Computed values

Within PET-OMat-S (machine-learned potential), the point defect B_{Si} in orthorhombic Cu2ZnSiS2Se2 in Fmm2 (substituted fraction x = 1/4) is found to have a substitution energy of 0.83 eV.